Simulation summary

ScH2Cl (space group #191)
functional: PET-OMAD-S (machine-learned potential)
volume: 13.1 Å³/atom

ZnSiO3 (space group Cm)
functional: rigid-ion Morse (force field)
lowest optical phonon at the zone centre (negative if imaginary): -153.7 cm⁻¹